Formula, Space group, System, Theory, Nearest-neighbor Y-P distance (charge state 0) [angstrom], Displacement of Y from the lattice site in charge state 0 [angstrom]
ordered In0.5Al0.5P, P-4m2, Y-for-In substitution (Y_In), DD-RSH-CAM, 2.65, 0.02